We ran DFT-r2SCAN on LiFe6Ge5 [R-3m] and found that its mean interband ε2 from 800 to 2500 nm is 39.